Computed values

cubic Ir2MnSn intermetallic (Fm-3m) by r2SCAN → net magnetization 0.94 T, unsigned degree of spin polarisation at E_F 92 %, energy of the lowest non-ferromagnetic order relative to the ferromagnetic state 167.2 meV per magnetic atom